Computed values

We ran the Bethe-Salpeter equation for an X-ray absorption spectrum (on r2SCAN's bands) on TiNb$_3$O$_6$ (titanium niobium oxide) (R-3) (remark: at one of O's 2 sites) and found that its BSE-calculated cross-section σ at the first peak of the oxygen K-edge NEXAFS spectrum is 1.12 Mb.

When rock-salt YAs is calculated with PBEsol, the magnetization M is 0.00 μB/atom.

We ran Meep, on r2SCAN on FeNiAs$_4$ (iron nickel arsenide) (P2/m) and found that its wire-grid extinction ratio (ER) at λ = 365 nm is 44.8 dB and its transmission of the wire grid at 365 nm is 61 %.

When Cd$_2$ZnTe$_3$ (cadmium zinc telluride) (Cc) is calculated with Boltzmann equation in r2SCAN+rVV10, the proportion of κ$_L$ due to wave-like phonon tunnelling at 300 K (Boltzmann equation, r2SCAN) is 3.00 %, the max-to-min anisotropy ratio of the phonon thermal conductivity at 300 K from r²SCAN BTE calculations is 1.12, the lowest directional κ$_L$ at 300 K (r2SCAN, phonon BTE) is 3.79 W m⁻¹ K⁻¹, the mean phonon Γ/ω at 300 K (r2SCAN BTE) is 1.90 % and the direction-averaged lattice thermal conductivity κ$_L$ at 300 K from dispersion-corrected r2SCAN is 3.95 W m⁻¹ K⁻¹.

When BaSnSb$_2$ (barium tin antimonide) (Pnma) (element: Sn) is calculated with r2SCAN+rVV10, harmonic, the lowest optical phonon frequency ω$_{opt}$(Γ) in r2SCAN (< 0 if imaginary) is 31 cm⁻¹, the highest Γ-point phonon frequency without LO-TO splitting (r2SCAN) is 164 cm⁻¹, the r2SCAN minimum phonon frequency ω$_{min}$ over cell-doubling modes (< 0 if imaginary) is 14 cm⁻¹, the largest imaginary phonon frequency (r2SCAN, given as negative, 0 if none) is 0 cm⁻¹, the highest lattice vibrational frequency from the r2SCAN meta-GGA is 164 cm⁻¹ and the ⟨ω$_{ph}$⟩ (r2SCAN) is 89 cm⁻¹.

When CaLa$_4$Mo$_2$O$_{12}$ (calcium lanthanum molybdenum oxide) (C2/m) is calculated with r2SCAN+U, the bulk modulus B$_0$ is 126 GPa.

When Ti2MoCu (P4/mmm) is calculated with r2SCAN, the volume per atom is 15.1 A^3/atom.

We ran r2SCAN, with independent particles on Ba$_2$YReO$_6$ (barium yttrium rhenium oxide) (Fm-3m) and found that its film k at 365 nm is 0.18 and its index of refraction of the film at 365 nm is 2.62.

When a (10-11)-oriented CdGa$_4$Sb$_4$Se surface (R3m) is calculated with r2SCAN, the surface energy per unit area is 0.64 J/m².

When Na3VO4 (I-42m) is calculated with Boltzmann equation in r2SCAN, the proportion of κ$_L$ due to wave-like phonon tunnelling at 300 K (Boltzmann equation, r2SCAN) is 7.00 %, the max-to-min anisotropy ratio of the phonon thermal conductivity at 300 K from r²SCAN BTE calculations is 1.08, the lowest directional κ$_L$ at 300 K (r2SCAN, phonon BTE) is 4.88 W m⁻¹ K⁻¹, the mean phonon Γ/ω at 300 K (r2SCAN BTE) is 2.70 % and the average lattice thermal conductivity at 300 K (r2SCAN) is 5.1 W m⁻¹ K⁻¹.

We ran PBEsol on Zr$_3$Ge$_2$ (zirconium germanide) (P4/mbm) and found that its intrinsic resistivity at 300 K is 33.8 uOhm cm.

When Ti6Ga2C (P-3m1) is calculated with r2SCAN, the volume per atom is 15.1 A^3/atom.

When the (112) face of Zr-Al-Sn compound Zr$_5$AlSn$_2$ (I4/mcm) is calculated with PBEsol, the vacuum work function is 3.66 eV.

We ran r2SCAN on Sc$_3$As$_2$Se (Pmmn) and found that its formation energy is -1.71 eV atom⁻¹.

When CdZn3S4 (P-43m) is calculated with Boltzmann equation in r2SCAN, the max-to-min anisotropy ratio of the phonon thermal conductivity at 300 K from r²SCAN BTE calculations is 1.00, the lowest directional κ$_L$ at 300 K (r2SCAN, phonon BTE) is 14.98 W m⁻¹ K⁻¹, the mean relative phonon linewidth at 300 K (r2SCAN) is 1.5 % and the lattice thermal conductivity (κ$_{xx}$ + κ$_{yy}$ + κ$_{zz}$)/3 at 300 K (r2SCAN, BTE) is 14.98 W m⁻¹ K⁻¹.

When a (001)-oriented Sc$_3$Te$_2$S$_2$ surface (C2/m) is calculated with r2SCAN+rVV10, the vacuum work function is 4.48 eV.

We ran r2SCAN on HfZr$_5$C$_4$ (hafnium zirconium carbide) (C2/m) and found that its bulk modulus B$_0$ is 164 GPa.

When CaZnSiO4·H2O (Cc) is calculated with r2SCAN, the lattice thermal conductivity along the most conductive direction at 300 K (BTE, r2SCAN) is 4.97 W m⁻¹ K⁻¹.

When the Sr-Cu-Zn compound SrCu$_9$Zn$_2$ (I4$_1$/amd) is calculated with PBEsol, the bulk modulus B$_0$ is 113 GPa.

We ran r2SCAN on Ag4Zn3 (I4/mmm) and found that its formation energy is -0.03 eV atom⁻¹.

We ran anisotropic Eliashberg theory in r2SCAN on ZrNbC$_2$ (zirconium niobium carbide) (R-3m) (spin-orbit: if heavy) and found that its anisotropic Eliashberg T$_c$ (r2SCAN, with any spin-orbit correction) is 6.8 K.

We ran r2SCAN+rVV10 on La$_2$ZnSb$_4$ (lanthanum zinc antimonide) (P-4m2) and found that its shear modulus is 33 GPa and its elastic modulus is 84 GPa.

When the (102) surface of AgCu2SbSe4 (I-4) is calculated with r2SCAN, the surface energy per unit area is 0.27 J/m².

When CaCu$_2$V$_2$O$_8$ (calcium copper vanadium oxide) (P2$_1$/c) is calculated with Boltzmann equation in r2SCAN+U, the coherence fraction κ$_C$/κ$_L$ at 300 K (r2SCAN+U, BTE) is 30.94 % and the average phonon linewidth-to-frequency ratio at 300 K from the Boltzmann transport equation with r2SCAN+U is 2.61 %.